At the r²SCAN level, Fe8Ni2Ge (space group C2/m) shows an E_f of -0.03 eV/atom. At the r²SCAN+U level, Ba4TiNb3O12 (space group Im-3m) shows an E_f of -3.26 eV/atom. At the r²SCAN+rVV10 level, Rb2PbCdCl6 (space group Fm-3m) shows an E_f of -1.77 eV/atom. According to r²SCAN, Cs2Cu3AcF12 (space group R-3m) has an E_f of -2.71 eV/atom. According to r²SCAN+rVV10, Rb2AgAlSb2 (space group Ibam) has an E_f of -0.44 eV/atom. According to r²SCAN+rVV10, Tl2CdGeBr6 (space group R3) has an E_f of -0.84 eV/atom. According to r²SCAN+U, LaFe2PaO8 (space group I-4m2) has an E_f of -2.56 eV/atom. At the r²SCAN+rVV10 level, SrCaBi2 (space group P4/mmm) shows an E_f of -0.89 eV/atom. According to r²SCAN, YCu2As2 (space group P-3m1) has an E_f of -0.72 eV/atom. According to r²SCAN, Cs3KRe2O8 (space group C2/m) has an E_f of -1.94 eV/atom. At the r²SCAN+U+rVV10 level, TlCdFe2Br8 (space group P1) shows an E_f of -0.78 eV/atom. At the r²SCAN level, VPd2Pt (space group P4/mmm) shows an E_f of -0.37 eV/atom.